Calculated properties

MACE-MPA-0 (machine-learned potential) predicts that BaSrCrNbO6 (F-43m) (remark: not the ground state; doubtful: the cell and its end members may not have kept one structure) has a mixing enthalpy with respect to Fm-3m Ba2CrNbO6 and Fm-3m Sr2CrNbO6 of 4.860 meV/atom.